DFT results

Q: What does r2SCAN+rVV10 give for PbBi30TcSe40S8 (space group P1, No. 1)?
A: The formation energy per atom is -0.3 eV atom⁻¹.

Task: estimate the r²SCAN result for Ta3Nb4B4C4 (space group Immm).
Answer: formation energy per atom -0.7 eV atom⁻¹